Compound & Case & Functional & Remark & Hf 4f7/2 binding energy (referenced to the vacuum level of the adsorbate-free surface, calibrated to one measured line) [eV] \\
\hline
(-111)-oriented monoclinic HfO$_2$ after surface hydroxylation (2.3 × 10¹⁴ terminal and 2.3 × 10¹⁴ bridging OH groups/cm²) & surface Hf atom (bonded to 6 O, and to N of the adsorbate; 1.8 Å below the adsorbate-free surface's top heavy atom) beside the adsorbed product of the step O-H* + O-Sn(NMe2)3* → (O)2Sn(NMe2)2* + HNMe2 (earlier: Sn(NMe2)4 binds at O-H and loses NMe2 as HNMe2), at a coverage of 0.76/nm² & HSE06 ΔSCF on r²SCAN+rVV10 geometries & its lab check passed, but had no case like this; its calibration, in a metal, may not carry over; the product may have lower forms; less sure for a transition metal in a compound & 21.40 \\